Relaxed structures from a DFT study of these cases:
- an O vacancy with added NH near the interface of amorphous HfO2 on amorphous SiO2
- an O vacancy near the interface of amorphous HfO2 on amorphous SiO2

They can include metastable forms and reference structures, such as a clean host or a free molecule. Learned potentials proposed many of the starting structures, and made any amorphous part.

A periodic cell (HHf40NO149Si35, charge -1, net moment 1 μB), relaxed in r2SCAN:
226
Lattice="11 0 0 0 11 0 0 0 24.3671" pbc="T T T"
O 7.018 3.694 0.049
Si 7.983 2.384 0.172
Hf 8.025 7.364 0.196
Hf 3.306 10.78 0.223
O 1.174 3.277 0.574
O 0.79 8.74 0.605
O 7.013 1.274 0.915
Hf 4.312 7.617 0.91
O 9.291 2.814 1.073
Hf 10.564 4.634 1.178
O 6.226 8.034 1.226
O 1.627 0.28 1.278
O 9.028 8.717 1.449
Hf 10.805 10.413 1.424
O 8.694 5.842 1.532
Hf 7.267 10.105 1.507
O 3.978 0.924 1.863
O 3.48 9.324 1.854
O 8.992 0.168 1.996
Hf 2.213 2.119 2.08
O 0.637 5.881 2.302
O 4.146 3.404 2.514
O 3.42 6.738 2.48
Hf 5.644 1.986 2.692
O 0.141 1.39 2.918
O 5.841 10.825 2.929
O 7.369 3.035 2.988
O 0.183 9.146 3.044
Hf 9.228 1.91 3.13
O 9.809 4.133 3.241
Hf 7.88 4.999 3.282
Hf 1.595 7.631 3.254
O 7.531 9.145 3.333
O 1.49 3.466 3.413
Hf 9.326 8.287 3.497
Hf 3.728 10.485 3.494
O 5.971 5.527 3.601
Hf 4.024 5.119 3.668
O 2.532 1.024 3.917
O 8.185 0.607 4.38
Hf 0.377 4.989 4.364
O 8.341 6.674 4.412
O 10.908 7.095 4.448
O 2.763 8.787 4.439
O 5.353 1.719 4.621
O 2.192 5.996 4.601
Hf 6.673 10.117 4.876
Hf 1.119 1.984 5.015
O 9.995 2.362 5.195
O 4.686 10.21 5.214
O 3.901 3.902 5.299
O 9.275 9.085 5.378
O 7.623 4.443 5.483
O 6.149 8.189 5.473
O 4.494 6.306 5.579
O 0.289 0.18 5.713
O 1.3 3.886 5.826
Hf 6.571 6.247 5.846
Hf 9.211 0.356 6.099
O 10.179 5.293 6.071
Hf 4.119 8.403 6.112
Hf 4.474 2.236 6.347
Hf 9.837 7.284 6.354
O 2.45 1.672 6.611
Hf 9.063 3.644 6.64
Hf 2.802 5.173 6.569
O 7.296 10.681 6.712
O 0.568 8.058 7.055
O 8.4 1.845 7.189
O 8.045 6.83 7.165
O 2.788 9.773 7.313
Hf 0.834 10.091 7.274
O 4.893 0.606 7.536
O 3.23 7.033 7.481
O 5.958 2.92 7.587
O 9.797 10.335 7.776
O 3.472 3.703 7.921
O 5.071 8.828 7.854
O 0.014 3.081 8.011
O 1.328 5.491 7.987
O 5.863 5.787 8.083
Hf 6.766 1.008 8.252
Hf 1.859 2.288 8.496
O 8.813 4.318 8.548
O 0.892 0.53 8.694
Hf 1.68 7.412 8.75
O 9.989 6.634 8.915
Hf 4.029 10.363 8.944
Hf 5.151 4.054 9.234
Hf 10.868 4.676 9.21
Hf 7.916 6.149 9.202
Hf 4.884 7.393 9.244
O 3.339 1.3 9.506
O 0.465 9.007 9.485
O 6.871 7.781 9.596
O 3.166 8.519 9.623
O 6.086 10.508 9.607
O 8.456 1.186 9.66
Hf 10.095 10.9 9.731
O 3.813 5.802 9.927
O 5.992 2.241 10.047
O 6.871 4.665 10.233
O 1.431 3.563 10.271
O 1.076 6.248 10.428
Hf 8.006 2.97 10.587
O 9.095 9.354 10.605
Hf 10.418 7.725 10.752
O 9.889 3.717 10.884
O 4.023 3.66 11.017
Hf 7.075 9.338 10.967
O 10.871 0.922 11.184
O 5.104 8.325 11.226
N 8.704 6.655 11.28
O 3.904 10.597 11.274
Hf 4.236 1.681 11.379
Hf 2.627 5.091 11.43
Hf 0.32 2.651 11.897
Si 4.192 9.287 12.179
O 7.36 10.873 12.154
O 2.412 1.921 12.341
O 7.887 2.434 12.438
O 0.389 7.755 12.437
H 9.7 5.731 12.563
O 7.24 8.102 12.831
O 5.466 1.556 12.905
Si 7.033 1.177 13.034
O 1.028 4.372 13.017
O 3.495 5.912 13.019
Si 8.405 6.844 12.952
O 2.91 8.69 12.969
O 5.24 9.66 13.396
Si 1.883 1.444 13.832
O 0.36 1.935 13.785
O 7.676 5.718 13.901
Si 10.998 7.558 13.983
O 9.386 7.695 13.992
O 2.022 10.873 13.978
Si 6.25 8.582 14.063
Si 2.241 9.335 14.31
Si 4.347 6.024 14.38
O 5.428 7.25 14.423
O 9.672 4.139 14.451
Si 0.261 4.59 14.479
O 7.49 0.893 14.562
O 5.037 4.566 14.612
O 0.417 6.181 14.707
O 0.833 8.704 14.764
O 2.831 2.161 14.907
Si 8.347 4.835 15.091
O 7.152 9.315 15.196
O 3.269 9.214 15.553
O 7.224 3.837 15.739
Si 7.709 10.784 15.693
O 3.533 6.302 15.778
O 0.783 3.921 15.867
Si 5.611 3.873 15.965
O 9.247 10.844 16.24
O 5.002 2.396 16.266
O 8.857 5.768 16.33
Si 3.45 1.96 16.38
O 0.344 1.413 16.808
O 3.184 0.464 16.892
O 6.834 0.176 16.989
Si 3.355 9.88 17.014
Si 0.953 2.915 17.117
O 5.048 4.741 17.237
Si 4.293 6.187 17.213
Si 10.057 0.615 17.421
O 2.552 2.859 17.39
O 5.534 7.207 17.426
O 4.793 9.674 17.655
Si 8.946 5.757 17.938
O 2.347 9.113 18.019
Si 6.169 10.295 18.142
O 9.179 1.743 18.212
O 3.227 6.565 18.373
O 0.227 3.382 18.497
O 8.78 4.264 18.509
O 10.292 6.477 18.465
O 7.757 6.537 18.632
O 7.052 9.007 18.568
O 10.458 10.561 18.594
Si 6.504 7.487 18.687
Si 9.71 3.063 19
Si 2.62 7.91 19.08
O 5.96 0.229 19.429
O 1.249 7.522 19.77
Si 10.694 7.183 19.864
O 5.821 7.157 20.114
Si 9.913 10.18 20.079
O 9.901 8.569 20.174
O 3.602 8.452 20.268
O 8.425 10.747 20.346
Si 7.012 0.472 20.619
O 9.613 2.911 20.622
O 7.179 2.06 20.767
O 10.451 6.162 21.108
Si 4.662 7.589 21.147
O 10.866 10.872 21.201
Si 8.311 2.858 21.597
O 3.861 6.306 21.722
O 7.74 4.323 21.96
O 6.35 10.905 21.966
O 5.38 8.476 22.317
O 0.939 1.874 22.607
O 0.978 7.533 22.646
Si 0.384 0.33 22.66
O 5.16 4.255 22.664
Si 10.614 6.594 22.67
O 2.546 4.125 22.78
Si 3.827 5.158 22.886
O 8.529 2.071 23.018
Si 6.136 9.731 23.022
O 1.696 10.294 22.972
Si 6.657 4.645 23.138
O 9.368 7.464 23.148
Si 1.928 2.811 23.516
O 6.77 6.168 23.577
Si 1.558 8.694 23.577
O 10.726 5.354 23.719
O 7.5 9.358 23.814
O 10.414 0.032 23.887
O 3.159 8.624 23.854
O 3.073 1.81 24.082
O 3.893 5.927 24.296
O 5.254 10.32 24.259

A periodic cell (HHf40NO149Si35, charge +1, net moment 1 μB), relaxed in r2SCAN:
226
Lattice="11 0 0 0 11 0 0 0 24.3671" pbc="T T T"
O 7.041 3.697 0.081
Hf 8.062 7.358 0.128
Si 7.994 2.376 0.187
Hf 3.317 10.759 0.216
O 0.814 8.709 0.534
O 1.226 3.259 0.559
O 7.024 1.259 0.93
Hf 4.359 7.607 0.884
O 9.319 2.804 1.072
Hf 10.633 4.616 1.135
O 6.274 8.013 1.226
O 1.631 0.265 1.268
Hf 10.821 10.361 1.323
O 8.75 5.818 1.45
O 9.064 8.718 1.387
Hf 7.272 10.082 1.459
O 3.986 0.885 1.868
O 3.421 9.264 1.875
O 9.039 0.147 1.96
Hf 2.237 2.1 2.065
O 0.678 5.882 2.274
O 4.193 3.371 2.499
O 3.475 6.701 2.457
Hf 5.672 1.948 2.677
O 0.199 1.446 2.947
O 5.837 10.783 2.907
O 7.393 3.013 2.962
O 0.229 9.14 2.979
Hf 9.263 1.885 3.08
Hf 7.931 4.967 3.148
O 9.843 4.131 3.219
Hf 1.666 7.646 3.188
O 7.571 9.152 3.285
O 1.569 3.491 3.397
Hf 9.365 8.298 3.401
Hf 3.725 10.454 3.491
Hf 4.033 5.077 3.636
O 6.007 5.497 3.589
O 2.569 1.018 3.941
O 8.192 0.604 4.346
Hf 0.421 5.003 4.312
O 8.363 6.664 4.283
O 10.949 7.118 4.398
O 2.775 8.752 4.463
O 5.392 1.675 4.622
O 2.23 5.99 4.578
Hf 6.68 10.115 4.811
Hf 1.125 1.984 4.983
O 10.006 2.325 5.167
O 4.689 10.179 5.21
O 3.904 3.873 5.298
O 9.291 9.102 5.311
O 7.659 4.418 5.426
O 6.171 8.184 5.401
Hf 6.6 6.233 5.621
O 4.533 6.273 5.552
O 0.29 0.182 5.737
O 1.303 3.877 5.811
O 10.206 5.306 6.007
Hf 9.206 0.359 6.059
Hf 4.164 8.354 6.096
Hf 9.87 7.318 6.203
Hf 4.45 2.183 6.304
Hf 9.106 3.629 6.533
Hf 2.808 5.16 6.545
O 2.423 1.624 6.637
O 7.309 10.646 6.666
O 8.079 6.783 7.026
O 0.462 8.12 7.119
O 8.386 1.85 7.155
Hf 0.831 10.151 7.323
O 3.234 7.006 7.44
O 2.745 9.647 7.407
O 4.85 0.529 7.495
O 5.906 2.86 7.575
O 9.79 10.382 7.816
O 3.444 3.722 7.944
O 1.266 5.599 7.944
O 5.118 8.741 7.857
O 0.083 3.083 8.017
O 5.888 5.759 8.101
Hf 6.736 0.948 8.159
Hf 1.889 2.295 8.496
O 8.927 4.268 8.461
Hf 1.744 7.506 8.713
O 0.886 0.533 8.829
Hf 7.837 6.002 8.911
Hf 4.034 10.33 8.951
Hf 10.915 4.731 9.148
Hf 5.201 3.992 9.24
O 9.826 6.573 9.221
Hf 4.997 7.386 9.313
O 3.371 1.281 9.483
O 8.258 0.923 9.565
O 0.492 9.04 9.556
O 6.059 10.408 9.57
O 3.258 8.466 9.684
Hf 10.055 10.914 9.72
O 7.04 7.578 9.836
O 3.921 5.79 9.928
O 6.017 2.18 10.074
O 7.017 4.524 10.141
O 1.386 3.632 10.287
O 1.156 6.352 10.413
Hf 8.114 2.745 10.563
O 9.141 9.341 10.703
Hf 10.481 7.741 10.824
O 10.182 1.588 10.862
O 4.008 3.632 10.98
Hf 7.095 9.388 10.967
O 9.799 4.13 11.071
O 3.887 10.582 11.247
O 5.195 8.343 11.272
Hf 4.238 1.669 11.356
Hf 2.677 5.135 11.365
H 9.513 5.002 11.569
Hf 0.32 2.772 11.938
N 9.14 6.508 11.98
O 2.321 1.897 12.24
Si 4.206 9.291 12.166
O 7.319 10.91 12.162
O 7.812 2.453 12.429
O 0.335 7.785 12.582
O 5.402 1.568 12.927
O 0.956 4.407 13.035
O 3.486 5.898 12.981
O 7.285 8.2 12.972
O 2.955 8.636 12.96
Si 6.969 1.201 13.063
Si 8.407 7.071 13.415
O 5.213 9.743 13.389
O 0.305 1.774 13.655
Si 1.863 1.391 13.759
O 2.116 10.837 13.888
Si 6.16 8.669 14.13
Si 0.065 7.63 14.162
O 9.613 4.201 14.267
O 7.686 5.931 14.302
Si 2.374 9.326 14.325
Si 4.32 6.038 14.354
O 5.347 7.311 14.375
O 9.469 7.86 14.357
Si 0.198 4.629 14.494
O 7.429 0.924 14.583
O 5.07 4.612 14.575
O 2.747 2.19 14.825
O 0.414 6.194 14.779
O 0.995 8.718 14.884
Si 8.378 4.759 15.196
O 7.032 9.383 15.289
O 3.438 9.257 15.533
O 3.456 6.285 15.719
O 7.198 3.787 15.755
O 0.662 3.85 15.816
Si 7.642 10.852 15.753
Si 5.577 3.898 15.948
O 4.912 2.439 16.212
Si 3.362 1.989 16.314
O 9.189 10.898 16.255
O 9.16 5.374 16.461
O 3.061 0.487 16.79
O 0.284 1.417 16.85
Si 3.356 9.927 17.006
O 6.809 0.285 17.058
Si 0.874 2.925 17.121
O 5.037 4.809 17.195
Si 4.179 6.2 17.18
O 2.482 2.897 17.33
O 5.292 7.353 17.423
Si 9.983 0.648 17.463
O 4.741 9.863 17.753
O 2.347 9.074 17.932
Si 8.927 5.706 18.016
O 9.135 1.81 18.247
O 7.595 6.539 18.17
Si 6.158 10.381 18.207
O 3.069 6.483 18.324
O 0.157 3.459 18.477
O 10.18 6.568 18.526
O 7.006 9.037 18.532
Si 6.428 7.522 18.567
O 10.348 10.562 18.609
O 8.714 4.343 18.846
Si 2.586 7.887 19.023
Si 9.689 3.092 19.089
O 5.975 0.27 19.52
O 1.206 7.627 19.752
Si 10.67 7.236 19.902
O 5.898 7.116 20.046
Si 9.882 10.197 20.123
O 3.643 8.38 20.165
O 9.855 8.591 20.267
O 8.412 10.768 20.463
Si 7.012 0.526 20.709
O 9.694 2.834 20.701
O 7.206 2.113 20.814
O 10.491 6.151 21.099
Si 4.719 7.559 21.065
O 10.922 10.893 21.157
Si 8.372 2.853 21.646
O 3.937 6.285 21.685
O 7.846 4.331 22.024
O 6.319 10.994 22.06
O 5.409 8.503 22.217
Si 0.442 0.334 22.612
O 1.006 1.871 22.585
O 5.222 4.234 22.649
O 1.061 7.497 22.6
Si 10.693 6.567 22.653
O 2.613 4.113 22.772
Si 3.893 5.148 22.855
O 1.744 10.285 22.942
Si 6.135 9.723 23.003
O 8.544 2.037 23.054
Si 6.704 4.636 23.145
O 9.456 7.441 23.149
Si 1.992 2.8 23.497
Si 1.613 8.674 23.521
O 6.784 6.171 23.557
O 10.817 5.322 23.69
O 10.451 0.027 23.822
O 3.206 8.62 23.835
O 7.515 9.334 23.767
O 3.116 1.786 24.088
O 3.952 5.929 24.265
O 5.276 10.229 24.309

A periodic cell (HHf40NO149Si35, charge +1, net moment 1 μB), relaxed in r2SCAN:
226
Lattice="11 0 0 0 11 0 0 0 24.3671" pbc="T T T"
O 7.042 3.678 0.086
Hf 8.04 7.352 0.143
Si 7.995 2.357 0.176
Hf 3.293 10.762 0.21
O 0.762 8.703 0.514
O 1.181 3.26 0.563
O 7.027 1.245 0.932
Hf 4.332 7.621 0.877
O 9.32 2.79 1.054
Hf 10.608 4.637 1.147
O 6.251 8.025 1.225
O 1.605 0.259 1.269
Hf 10.804 10.341 1.331
O 9.039 8.701 1.421
O 8.729 5.815 1.464
Hf 7.28 10.08 1.487
O 3.985 0.894 1.846
O 3.421 9.282 1.865
O 9.04 0.146 1.986
Hf 2.225 2.103 2.054
O 0.659 5.896 2.296
O 4.204 3.386 2.482
O 3.463 6.724 2.461
Hf 5.677 1.959 2.658
O 5.841 10.799 2.913
O 0.205 1.479 2.959
O 7.399 3.019 2.959
O 0.226 9.123 2.994
Hf 9.271 1.901 3.095
O 9.844 4.14 3.222
Hf 7.916 4.973 3.182
Hf 1.662 7.639 3.233
O 7.576 9.175 3.333
O 1.587 3.512 3.391
Hf 9.364 8.298 3.463
Hf 3.736 10.466 3.485
Hf 4.047 5.089 3.617
O 6.005 5.526 3.583
O 2.572 1.025 3.905
Hf 0.417 5.004 4.339
O 8.357 6.671 4.324
O 8.223 0.619 4.372
O 10.948 7.109 4.456
O 2.795 8.773 4.474
O 5.437 1.704 4.616
O 2.238 6 4.586
Hf 6.691 10.169 4.849
Hf 1.15 2.011 4.966
O 10.017 2.374 5.189
O 4.698 10.229 5.22
O 3.965 3.915 5.288
O 7.645 4.434 5.431
O 9.322 9.086 5.368
O 6.194 8.234 5.455
O 4.548 6.33 5.564
O 0.321 0.208 5.702
Hf 6.618 6.275 5.671
O 1.351 3.89 5.81
Hf 9.24 0.375 6.089
O 10.211 5.298 6.062
Hf 4.185 8.416 6.119
Hf 4.541 2.244 6.311
Hf 9.885 7.309 6.308
Hf 2.855 5.202 6.531
O 2.518 1.652 6.568
Hf 9.073 3.654 6.573
O 7.332 10.698 6.705
O 8.071 6.788 7.094
O 0.554 8.122 7.105
O 8.438 1.858 7.192
Hf 0.872 10.156 7.263
O 2.813 9.75 7.369
O 4.935 0.617 7.54
O 3.298 7.043 7.488
O 5.991 2.926 7.616
O 9.848 10.374 7.801
O 3.51 3.741 7.907
O 1.33 5.575 7.91
O 5.135 8.832 7.891
O 0.079 3.079 7.98
Hf 6.819 1.02 8.233
O 5.911 5.797 8.161
Hf 1.934 2.301 8.407
O 8.861 4.283 8.535
O 0.944 0.545 8.741
Hf 1.749 7.474 8.718
Hf 4.069 10.397 8.944
O 9.935 6.624 9.004
Hf 10.925 4.702 9.113
Hf 7.872 6.09 9.064
Hf 5.165 4.058 9.255
Hf 4.948 7.424 9.299
O 3.39 1.363 9.514
O 0.487 9.027 9.577
O 6.155 10.514 9.592
O 8.499 1.181 9.678
O 3.223 8.536 9.664
O 6.969 7.712 9.774
Hf 10.155 10.862 9.765
O 3.888 5.817 9.93
O 6.031 2.249 10.106
O 1.514 3.597 10.156
O 6.928 4.633 10.228
O 1.129 6.279 10.354
Hf 8.07 2.968 10.572
Hf 10.456 7.701 10.744
O 9.108 9.316 10.661
O 9.962 3.764 10.883
Hf 7.079 9.422 10.981
O 4.008 3.695 11.092
O 4 10.661 11.245
O 10.82 0.919 11.281
O 5.134 8.383 11.286
Hf 4.28 1.728 11.406
Hf 2.67 5.194 11.441
N 8.732 6.589 11.493
Hf 0.485 2.673 11.665
Si 4.185 9.365 12.192
O 7.387 10.932 12.204
O 2.394 1.762 12.393
O 0.386 7.515 12.447
O 8.017 2.493 12.514
O 1.167 4.356 12.833
O 5.534 1.662 12.927
O 7.222 8.172 12.913
O 2.81 8.922 12.914
O 3.509 6.082 13.014
Si 7.083 1.242 13.079
Si 8.32 6.963 13.121
O 5.198 9.728 13.445
H 9.049 3.218 13.651
O 0.381 2.345 13.81
Si 1.745 1.393 13.86
O 7.721 5.724 13.985
Si 0.025 7.295 13.994
O 1.343 10.845 13.974
O 9.434 7.646 14.079
Si 6.206 8.685 14.143
O 9.478 3.859 14.302
Si 0.324 4.163 14.312
Si 2.039 9.408 14.273
Si 4.313 6.123 14.409
O 0.166 5.792 14.517
O 5.429 7.328 14.525
O 7.528 0.984 14.614
O 4.978 4.643 14.608
O 0.937 8.356 14.796
O 2.763 1.868 14.983
Si 8.295 4.768 15.153
O 7.176 9.41 15.214
O 3.12 9.593 15.443
Si 7.798 10.852 15.724
O 7.126 3.846 15.768
O 3.434 6.365 15.768
O 0.656 3.82 15.861
Si 5.502 3.908 15.964
O 4.928 2.418 16.233
O 9.368 10.897 16.157
O 9.103 5.473 16.331
Si 3.401 1.936 16.473
O 0.41 1.386 16.9
Si 3.399 9.969 16.98
O 7.068 0.222 17.107
O 3.168 0.542 17.223
Si 0.927 2.922 17.174
O 4.951 4.78 17.222
Si 4.1 6.17 17.247
O 4.958 9.802 17.232
Si 10.076 0.617 17.441
O 2.535 2.981 17.355
O 5.204 7.294 17.588
Si 8.924 5.711 17.933
O 2.534 9.033 17.953
O 7.562 6.483 18.149
Si 6.201 10.3 18.09
O 9.198 1.786 18.173
O 2.967 6.401 18.378
O 0.193 3.433 18.526
O 10.166 6.564 18.485
Si 6.409 7.442 18.649
O 6.964 8.957 18.576
O 10.376 10.524 18.595
O 8.737 4.305 18.684
Si 9.688 3.067 19.048
Si 2.6 7.849 19.058
O 5.866 0.176 19.396
O 1.164 7.714 19.719
Si 10.644 7.244 19.872
O 5.95 7.034 20.148
Si 9.829 10.182 20.092
O 3.682 8.305 20.189
O 9.787 8.575 20.234
O 8.341 10.759 20.323
Si 6.912 0.453 20.597
O 9.583 2.817 20.651
O 7.1 2.04 20.761
O 10.481 6.159 21.072
Si 4.733 7.486 21.125
O 10.815 10.887 21.171
Si 8.259 2.797 21.6
O 3.908 6.225 21.699
O 6.261 10.875 21.947
O 7.733 4.275 21.975
O 5.39 8.414 22.302
Si 0.375 0.327 22.616
O 0.939 1.866 22.582
Si 10.66 6.571 22.638
O 1.025 7.506 22.578
O 5.165 4.193 22.724
O 2.552 4.104 22.777
Si 3.841 5.117 22.895
O 1.687 10.286 22.922
O 8.476 2.005 23.017
Si 6.116 9.691 23.005
O 9.411 7.434 23.13
Si 6.663 4.607 23.161
Si 1.926 2.791 23.499
Si 1.57 8.681 23.508
O 6.774 6.14 23.572
O 10.788 5.335 23.687
O 10.402 0.025 23.841
O 3.161 8.633 23.832
O 7.501 9.342 23.779
O 3.06 1.786 24.084
O 3.896 5.931 24.283
O 5.244 10.25 24.271

A periodic cell (HHf40NO149Si35, charge +1, net moment 1 μB), relaxed in r2SCAN:
226
Lattice="11 0 0 0 11 0 0 0 24.3671" pbc="T T T"
O 7.039 3.696 0.095
Hf 8.058 7.356 0.137
Si 7.989 2.371 0.202
Hf 3.32 10.76 0.222
O 0.81 8.719 0.543
O 1.226 3.263 0.565
O 7.017 1.256 0.944
Hf 4.354 7.606 0.896
O 9.315 2.802 1.082
Hf 10.628 4.611 1.145
O 6.27 8.005 1.236
O 1.638 0.266 1.271
Hf 10.824 10.375 1.341
O 9.056 8.72 1.393
O 8.746 5.822 1.464
Hf 7.268 10.079 1.474
O 3.991 0.883 1.869
O 3.419 9.262 1.888
O 9.032 0.145 1.97
Hf 2.243 2.103 2.066
O 0.672 5.877 2.284
O 4.185 3.37 2.512
O 3.467 6.698 2.468
Hf 5.668 1.947 2.687
O 0.194 1.444 2.931
O 5.833 10.783 2.924
O 7.39 3.01 2.971
O 0.223 9.134 2.985
Hf 9.258 1.881 3.093
O 9.836 4.128 3.228
Hf 7.922 4.963 3.161
Hf 1.661 7.642 3.199
O 7.564 9.149 3.3
O 1.565 3.488 3.408
Hf 9.356 8.289 3.396
Hf 3.727 10.453 3.499
O 5.997 5.496 3.601
Hf 4.018 5.076 3.655
O 2.566 1.016 3.928
Hf 0.407 4.999 4.322
O 8.354 6.663 4.293
O 8.189 0.596 4.355
O 10.939 7.111 4.403
O 2.761 8.755 4.481
O 5.389 1.681 4.632
O 2.215 5.983 4.59
Hf 6.678 10.117 4.833
Hf 1.128 1.983 4.976
O 10.007 2.319 5.17
O 4.685 10.182 5.224
O 3.894 3.878 5.318
O 9.298 9.096 5.302
O 7.654 4.42 5.431
O 6.166 8.187 5.425
Hf 6.576 6.233 5.618
O 4.515 6.283 5.555
O 0.297 0.162 5.667
O 1.281 3.875 5.826
O 10.194 5.303 6.022
Hf 9.213 0.341 6.065
Hf 4.152 8.36 6.116
Hf 9.854 7.313 6.198
Hf 4.463 2.188 6.321
Hf 9.094 3.619 6.544
O 2.434 1.629 6.614
Hf 2.771 5.147 6.567
O 7.312 10.646 6.69
O 8.064 6.794 7.032
O 8.39 1.833 7.151
O 0.464 8.046 7.154
Hf 0.844 10.093 7.214
O 3.183 7.007 7.433
O 2.783 9.684 7.367
O 4.896 0.549 7.529
O 5.922 2.879 7.583
O 9.821 10.301 7.756
O 3.427 3.691 7.942
O 5.107 8.726 7.896
O 0.018 3.044 8.024
O 1.258 5.521 8.03
O 5.821 5.76 8.094
Hf 6.78 0.971 8.203
Hf 1.845 2.246 8.487
O 8.824 4.253 8.465
O 0.892 0.461 8.687
Hf 1.726 7.418 8.766
Hf 7.774 6.007 8.891
Hf 4.038 10.33 8.936
Hf 5.119 3.996 9.227
Hf 10.837 4.633 9.223
Hf 4.936 7.357 9.342
O 9.749 6.489 9.35
O 3.337 1.271 9.494
O 8.436 1.098 9.633
O 0.471 8.956 9.609
O 6.122 10.43 9.581
O 3.222 8.475 9.678
Hf 10.095 10.816 9.716
O 3.798 5.792 9.924
O 6.983 7.553 9.858
O 5.978 2.193 10.043
O 6.9 4.613 10.193
O 1.383 3.561 10.283
O 1.097 6.313 10.496
Hf 7.975 2.883 10.564
O 9.078 9.252 10.664
Hf 10.463 7.718 10.833
O 9.817 3.766 10.931
O 3.999 3.637 10.998
Hf 7.057 9.358 10.984
O 10.807 0.944 11.12
O 3.9 10.572 11.234
O 5.157 8.318 11.298
Hf 4.185 1.664 11.38
Hf 2.604 5.07 11.432
Hf 0.27 2.641 11.897
H 9.277 5.467 12.159
N 9.108 6.48 12.168
Si 4.175 9.29 12.173
O 7.351 10.864 12.186
O 2.362 1.907 12.33
O 7.851 2.418 12.431
O 0.207 7.802 12.648
O 5.426 1.548 12.889
O 0.976 4.388 12.987
O 3.474 5.878 13.011
O 2.904 8.683 12.973
Si 6.989 1.175 13.051
O 7.29 8.186 13.056
O 5.194 9.741 13.389
Si 8.374 7.104 13.625
Si 1.843 1.435 13.832
O 0.313 1.913 13.766
O 1.988 10.86 13.964
Si 0.05 7.609 14.242
Si 6.116 8.681 14.17
O 9.602 4.205 14.259
O 7.673 5.925 14.448
Si 4.307 6.019 14.383
O 5.317 7.313 14.396
Si 2.341 9.361 14.355
Si 0.219 4.568 14.454
O 9.464 7.872 14.527
O 7.406 0.92 14.591
O 5.083 4.606 14.617
O 0.402 6.143 14.755
O 2.783 2.172 14.894
O 1.015 8.668 14.945
Si 8.401 4.706 15.264
O 6.991 9.396 15.326
O 3.438 9.313 15.535
O 7.206 3.744 15.8
O 0.674 3.845 15.814
O 3.449 6.265 15.752
Si 7.629 10.866 15.774
Si 5.584 3.885 15.992
O 4.918 2.434 16.286
O 9.18 10.912 16.263
Si 3.365 1.992 16.391
O 9.211 5.278 16.525
O 3.056 0.499 16.893
O 0.278 1.428 16.876
Si 3.362 9.934 17.032
O 6.816 0.3 17.09
Si 0.866 2.94 17.137
O 5.051 4.807 17.232
Si 4.179 6.187 17.21
O 2.47 2.917 17.378
O 5.284 7.35 17.441
Si 9.972 0.66 17.478
O 4.761 9.847 17.747
O 2.362 9.052 17.939
Si 8.933 5.691 18.056
O 7.597 6.534 18.124
Si 6.165 10.374 18.225
O 9.122 1.826 18.258
O 3.07 6.462 18.355
O 0.133 3.483 18.483
O 7.02 9.03 18.536
O 10.174 6.577 18.55
Si 6.439 7.515 18.567
O 10.331 10.571 18.623
O 8.7 4.357 18.925
Si 2.595 7.874 19.041
Si 9.679 3.096 19.116
O 5.964 0.248 19.545
O 1.212 7.631 19.771
Si 10.676 7.242 19.924
O 5.924 7.106 20.052
Si 9.876 10.203 20.139
O 3.663 8.371 20.17
O 9.861 8.596 20.286
O 8.403 10.761 20.484
Si 7.004 0.521 20.729
O 9.697 2.812 20.723
O 7.202 2.108 20.822
O 10.495 6.152 21.115
Si 4.74 7.551 21.07
O 10.917 10.901 21.169
Si 8.369 2.842 21.661
O 3.954 6.279 21.688
O 7.849 4.321 22.038
O 6.312 -0.001 22.083
O 5.421 8.499 22.222
Si 0.442 0.338 22.624
O 1.008 1.874 22.592
O 1.063 7.495 22.617
O 5.223 4.226 22.663
Si 10.694 6.567 22.669
O 2.614 4.117 22.776
Si 3.898 5.146 22.863
O 1.743 10.287 22.947
Si 6.137 9.719 23.018
O 8.533 2.024 23.069
Si 6.705 4.63 23.157
O 9.457 7.442 23.162
Si 1.993 2.804 23.503
Si 1.611 8.678 23.533
O 6.785 6.167 23.56
O 10.813 5.32 23.702
O 10.454 0.035 23.837
O 3.205 8.623 23.845
O 7.517 9.332 23.779
O 3.118 1.79 24.095
O 3.952 5.931 24.27
O 5.276 10.216 24.326
